{"compound": "TMS-functionalized α-cristobalite SiO2(101) with 2.4 O-TMS and 2.4 OH per nm²", "system": "surface C atom (bonded to 3 H, and to C of the adsorbate; 0.3 Å below the adsorbate-free surface's top heavy atom) beside reacted benzaldehyde (turned into C8H9O (with CH3 from the slab, on Si)), surface concentration Γ = 0.61 nm⁻²", "method": "r2SCAN ΔSCF on r2SCAN+rVV10 geometries", "remark": "its lab check passed, but had no case like this; one of several forms of this termination; other products may be lower", "carbon 1s ionisation energy referred to the adsorbate-free surface's vacuum level after calibration against a single measured line [eV]": 289.43}
{"compound": "O-precovered Ru(0001) (0.25 ML, hcp sites, 2×2)", "system": "C atom (bonded to 3 H and C; one of 2 alike) of intact adsorbed AlMe2(OiPr), surface concentration Γ = 0.99 nm⁻²", "method": "RPBE ΔSCF on r2SCAN+rVV10 geometries", "remark": "its lab check passed, but had no case like this", "BE(C 1s) relative to the Fermi edge with single-line experimental calibration [eV]": 284.21}
{"compound": "p(2×1)-O/Mo(110) (0.5 ML, threefold hollow)", "system": "C atom (bonded to 2 H and 2 C; C-C 1.52 to 1.53 Å) of intact adsorbed HexSH, surface concentration Γ = 0.89 nm⁻²", "method": "PBEsol ΔSCF on r2SCAN+rVV10 geometries", "remark": "its lab check passed, but had no case like this; at best metastable, as a reacted form is lower; the hole is probably overscreened in this small cell", "BE(C 1s) relative to the Fermi edge with single-line experimental calibration [eV]": 285.45}
{"compound": "surface-hydroxylated m-HfO2(-111) (2.3 OH_t and 2.3 OH_br per nm²)", "system": "C atom (bonded to 3 H and Ga; C-Ga 1.99 Å; one of 2 alike) of intact adsorbed GaMe3, surface concentration Γ = 0.76 nm⁻²", "method": "PBEsol ΔSCF on r2SCAN+rVV10 geometries", "remark": "its lab check passed, but had no case like this", "carbon 1s ionisation energy referred to the adsorbate-free surface's vacuum level after calibration against a single measured line [eV]": 288.39}
{"compound": "p(2×2) asymmetric-dimer reconstruction of clean Si(100)", "system": "C atom (bonded to 3 H and N; one of 10 alike) of intact adsorbed Ta(NMe2)5, surface concentration Γ = 0.85 nm⁻²", "method": "r2SCAN ΔSCF on r2SCAN+rVV10 geometries", "remark": "its lab check passed, but had no case like this; partly dissociated, with a bond stretched by over 18%; at best metastable, as a reacted form is lower", "carbon 1s ionisation energy referred to the adsorbate-free surface's vacuum level after calibration against a single measured line [eV]": 291.84}
{"compound": "hydroxylated α-Al2O3(0001) surface with 15.3 bridging OH groups per nm²", "system": "C atom (bonded to 3 H and Al) of intact adsorbed AlMeCl2, surface concentration Γ = 0.73 nm⁻²", "method": "HSE06 ΔSCF on r2SCAN+rVV10 geometries", "remark": "its lab check passed, but had no case like this", "carbon 1s ionisation energy referred to the adsorbate-free surface's vacuum level after calibration against a single measured line [eV]": 287.79}